Calculated properties

crystal, system, method, remark, energy of mixing from BiSb3Se2Te4 and BiSc3Se2Te4 as such sheets [meV/atom]
ScBiSb2Se2Te4, nanosheet, DFT-HSE06, doubtful: it includes the strain energy of another functional's geometry, -27.77